Relaxed structures from a DFT study of Hf(NMe2)4 adsorbed on AlN(10-10), with one OH on each top Al and one H on each top N

They can include metastable forms and reference structures, such as a clean host or a free molecule. Learned potentials proposed many of the starting structures, and made any amorphous part.

A slab (Al48C8H48HfN52O12), relaxed in r2SCAN+rVV10 with the first 66 atoms held:
169
Lattice="10.556 0 0 -4.6852 8.7729 0 0 0 37" pbc="T T F"
H 3.759 1.331 5
H 6.495 2.793 5.001
H -1.322 4.256 5
H 1.415 5.717 5.001
H 4.154 7.18 5
H -3.665 8.642 5.001
O 1.744 0.235 5.521
O 4.482 1.697 5.521
O 7.219 3.159 5.521
O -0.599 4.622 5.521
O 2.139 6.083 5.521
O 4.877 7.546 5.521
H 8.129 1.276 6.295
H 0.311 2.738 6.295
H 3.049 4.2 6.295
H 5.787 5.662 6.295
H -2.032 7.125 6.295
H 0.706 8.587 6.295
Al 1.382 0.71 7.15
N 8.305 0.917 7.241
Al 4.12 2.172 7.15
N 0.487 2.38 7.241
Al 6.857 3.634 7.15
N 3.225 3.842 7.241
Al -0.961 5.096 7.15
N 5.963 5.304 7.241
Al 1.777 6.558 7.15
N -1.856 6.766 7.241
Al 4.515 8.021 7.15
N 0.882 8.228 7.241
Al 6.636 0.75 8.088
N 3.014 0.944 8.072
Al -1.182 2.212 8.088
N 5.751 2.406 8.072
Al 1.556 3.675 8.088
N 8.489 3.868 8.072
Al 4.293 5.137 8.088
N 0.671 5.33 8.072
Al -3.525 6.599 8.088
N 3.409 6.792 8.072
Al -0.787 8.061 8.088
N -4.409 8.254 8.072
N 6.924 0.212 9.869
Al 2.738 1.462 9.861
N -0.894 1.675 9.868
Al 5.475 2.924 9.861
N 1.844 3.137 9.868
Al -2.343 4.386 9.861
N 4.582 4.599 9.869
Al 0.395 5.848 9.861
N -3.237 6.061 9.869
Al 3.133 7.31 9.861
N -0.499 7.523 9.869
Al -4.685 8.772 9.861
Al 5.278 0.001 10.768
N 1.645 0.212 10.762
Al 8.015 1.463 10.768
N 4.383 1.675 10.762
Al 0.197 2.925 10.768
N 7.121 3.137 10.762
Al 2.935 4.387 10.768
N -0.697 4.599 10.762
Al 5.673 5.849 10.768
N 2.041 6.061 10.762
Al -2.145 7.311 10.768
N 4.778 7.523 10.762
Al 6.844 3.656 12.548
Al 1.367 0.731 12.556
N 8.294 0.943 12.555
Al 4.102 2.193 12.551
N 0.479 2.408 12.562
N 3.207 3.866 12.557
Al -0.971 5.119 12.552
N 5.952 5.331 12.552
Al 1.762 6.579 12.554
N -1.867 6.793 12.559
Al 4.501 8.043 12.553
N 0.865 8.251 12.557
N 5.753 2.4 13.437
N -2.063 3.866 13.444
Al 4.301 5.121 13.444
Al 6.646 0.727 13.451
N 3.011 0.945 13.461
Al -1.169 2.191 13.456
Al 1.57 3.656 13.478
N 0.672 5.33 13.46
Al -3.515 6.58 13.455
N 3.409 6.795 13.45
Al -0.778 8.043 13.464
N 6.145 8.253 13.46
Al 10.541 0.012 15.247
N 6.921 0.207 15.236
Al 2.724 1.486 15.243
N 9.663 1.669 15.243
Al 5.461 2.949 15.207
Al -2.351 4.408 15.218
N 4.584 4.6 15.212
Al 0.385 5.872 15.241
N -3.238 6.062 15.243
Al 3.123 7.326 15.235
N 1.847 3.143 15.281
N -0.504 7.529 15.257
N 7.134 3.113 16.042
N 1.658 0.186 16.095
Al 8.016 1.444 16.143
N 4.402 1.66 16.072
N -0.687 4.575 16.08
Al 5.674 5.807 16.142
N 2.05 6.042 16.08
N 4.793 7.482 16.097
Al 0.196 2.901 16.177
Al 2.975 4.382 16.206
Al -2.141 7.286 16.168
Al 0.606 8.757 16.17
H 1.451 0.514 17.046
H 4.225 2.045 17.006
H 6.948 3.438 16.996
H -0.903 4.917 17.024
H 1.889 6.372 17.038
H 4.588 7.768 17.064
O 8.116 0.928 17.791
O 0.268 2.288 17.799
O 3.399 4.042 17.819
O 5.965 5.188 17.764
O -1.981 6.673 17.79
O 0.791 8.246 17.82
H 6.755 5.543 18.199
H 8.845 1.291 18.307
H 1.615 8.482 18.267
H -1.295 7.046 18.355
H 2.8 1.807 18.502
H 0.741 2.735 18.506
H 5.165 1.605 18.983
H 5.346 8.456 19.011
H 7.135 3.004 19.21
H 1.332 4.445 19.315
H 3.241 0.344 19.437
C 3.21 1.439 19.442
H 6.358 7.069 19.442
Hf 4.394 4.625 19.481
H 8.19 4.363 19.648
N 4.539 2.024 19.672
N 4.28 6.723 19.667
C 5.436 7.596 19.697
H 3.011 8.411 19.803
C 7.387 3.696 20.02
H 2.228 6.856 20.139
H 2.548 1.773 20.241
C 3.154 7.42 20.26
C 1.425 4.35 20.402
N 6.231 4.427 20.474
H 0.898 3.432 20.724
H 5.589 8.029 20.701
H 7.849 3.09 20.82
N 2.814 4.357 20.786
H 0.864 5.189 20.849
C 5.022 1.575 20.99
H 4.977 0.482 21.079
H 6.043 1.909 21.15
H 3.297 7.597 21.341
H -3.13 5.876 21.466
C 6.559 5.216 21.641
H 4.388 2.017 21.758
H 5.719 5.854 21.929
C 2.942 4.403 22.226
H 3.993 4.401 22.525
H 6.814 4.583 22.508
H 2.461 3.535 22.708
H 2.47 5.303 22.654

The free adsorbate (C8H24HfN4), relaxed in r2SCAN+rVV10:
37
C8H24HfN4
Hf 0.006 0.007 0
C -2.58 1.312 -1.261
N -1.951 0.253 -0.505
C -2.917 -0.71 -0.014
H -3.317 1.863 -0.655
H -1.835 2.029 -1.61
H -3.114 0.922 -2.141
H -3.675 -0.239 0.63
H -2.423 -1.488 0.578
H -3.451 -1.21 -0.836
C 2.238 -1.643 -1.177
N 0.797 -1.526 -1.08
C 0.119 -2.539 -1.855
H 2.588 -1.558 -2.218
H 2.732 -0.854 -0.601
H 2.596 -2.609 -0.791
H 0.382 -2.481 -2.922
H -0.964 -2.424 -1.773
H 0.379 -3.553 -1.514
C 1.271 2.055 -1.762
N 1.036 1.721 -0.371
C 1.646 2.672 0.528
H 0.82 1.305 -2.424
H 2.345 2.095 -1.999
H 0.838 3.031 -2.029
H 1.46 2.391 1.566
H 2.737 2.726 0.385
H 1.252 3.688 0.375
C -0.601 0.383 2.897
N 0.146 -0.45 1.975
C 0.827 -1.531 2.648
H -1.128 1.181 2.361
H -1.357 -0.193 3.452
H 0.055 0.863 3.639
H 1.373 -2.144 1.928
H 1.547 -1.158 3.392
H 0.123 -2.187 3.184
